Simulation summary

When the band of the O-H stretch of OH bonded to Hf and Si (one mode per cell) at the reacting site after the step O-HfCl(OH)2* + H2O → O-Hf(OH)3* + HCl (earlier: HfCl4 binds at O-H and loses Cl as HCl, then H2O replaces the grafted group's Cl with OH, releasing HCl (twice)) on α-cristobalite SiO<sub>2</sub>(101) surface with 4.9 single silanol groups per nm² (in-plane cell area of 1.6 nm²) is calculated with r2SCAN+rVV10 (remark: such values missed their lab check in r2SCAN+rVV10; the product may have lower forms), the harmonic frequency ω is 3692 1/cm, the Morse estimate of the anharmonic vibrational wave number is 3501 1/cm and the harmonic frequency ω of the deuterated analog (D for H) is 2688 1/cm.